First-principles data

| Crystal | Space group | Functional | Remark | E_f [eV atom⁻¹] | lab value |
|---|---|---|---|---|---|
| Zr2PtPdSi2 | Pmn21 | PET-OMAD-S (machine-learned potential) | - | -1.16 | - |
| Sn2AsS | R-3m | DFT (LDA) | - | -0.23 | - |
| RbNbO3 | R3m | DFT (LDA) | - | -2.87 | - |
| GaIn2BP4 | Amm2 | hybrid DFT (HSE06) | - | -0.15 | - |
| RaAl2Br6 | R3 | r²SCAN+D3(BJ)-ATM+SOC | - | -1.69 | - |
| PbHfO3 | R3m | DFT (r2SCAN) | - | -2.86 | - |
| Au2AgSn3In2 | P-4m2 | SevenNet-l3i5 (machine-learned potential) | - | 0.00 | - |
| KCuTe | P-6m2 | RPA@r²SCAN | - | -0.74 | - |
| Ta2CrMn3 | R-3m | DFT-PBEsol | - | -0.22 | - |
| Zr2HfS2Se4 | P3m1 | rVV10 | - | -1.44 | - |
| Ga4BP5 | I-4m2 | PET-MAD-S 1.6 (machine-learned potential) | - | -0.38 | - |
| FeP4 | C2221 | DFT (LDA) | - | -0.53 | - |
| Rb2Ba2BiSb | P-4m2 | DFT (r2SCAN) | - | -0.88 | - |
| Ga3AlN2P2 | P3m1 | MS-PBEl | doubtful: it includes the strain energy of another functional's geometry | -0.24 | - |
| HgPbS2 | P-4m2 | DFT-PBEsol | - | -0.22 | - |
| W2IrRu | I4/mmm | DFT (r2SCAN) | - | -0.12 | - |
| ordered Cd0.5Zn0.5S0.875Se0.125 | P3m1 | r²SCAN+D4+SOC | - | -0.89 | - |
| MgAg2SiS4 | I-42m | vdW-DF2 | - | -0.84 | - |
| tetragonal InTe | I4/mcm | N12 | - | -0.23 | formation enthalpy -17.2 kcal/mol (298 K) |
| CaAuAgGe2 | I-4m2 | r²SCAN+rVV10 | - | -0.40 | - |
| A15 V3Pb | Pm-3n | mBEEF | - | 0.11 | - |
| Ti6Ga2O | P-3m1 | N12 | - | -0.95 | - |
| Zr2AuCd | P4mm | WC | - | -0.34 | - |
| In5Ga2As3Sb4 | R3m | AM05 | - | -0.14 | - |